Simulation summary

Formula, Space group, Method, Result
YbRh6P4, P-6, DFT (r2SCAN), mean Bader charge on ytterbium atoms 1.53 e; mean Bader charge on rhodium atoms -0.13 e; mean Bader charge on phosphorus atoms -0.19 e
Ru4 Sc1 Zr3, "R-3m, #166", DFT (r2SCAN), mean Bader charge on scandium atoms 1.54 e; mean Bader charge on zirconium atoms 1.55 e; mean Bader charge on ruthenium atoms -1.55 e
Au1 Nb2 Se6, "C2/m, #12", r²SCAN+rVV10, mean Bader charge on gold atoms 0.01 e; mean Bader charge on niobium atoms 1.67 e; mean Bader charge on selenium atoms -0.56 e
Ag7 Al3, "Pm, #6", DFT (r2SCAN), mean Bader charge on silver atoms -0.37 e; mean Bader charge on aluminum atoms 0.86 e